Calculated properties

Q: What does SevenNet-l3i5+D3(BJ) (machine-learned potential) give for TiGe2O6 (space group C2)?
A: The bulk modulus K is 22 GPa.

Task: estimate the SevenNet-l3i5 (machine-learned potential) result for Zn3CdO4 (space group P-43m).
Answer: bulk modulus K 122 GPa

Q: What does MACE-MPA-0 (machine-learned potential) give for TaP4 (space group C2/c)?
A: The bulk modulus K is 118 GPa.

Q: What does DFT (PBE) give for Sc2AlRu (space group P4/mmm)?
A: The bulk modulus K is 110 GPa.

Q: What does MACE-MPA-0 (machine-learned potential) give for Nb3Co8Al (space group C2/m)?
A: The bulk modulus K is 220 GPa.

Task: estimate the PBEsol+D3 result for KNa3H4 (space group Pm-3m).
Answer: bulk modulus K 19 GPa

Task: estimate the SevenNet-l3i5 (machine-learned potential) result for Ag2PdSn (space group P2_1/m).
Answer: bulk modulus K 89 GPa

Task: estimate the MACE-MPA-0 (machine-learned potential) result for Sn2HfGeN4 (space group Cm).
Answer: bulk modulus K 67 GPa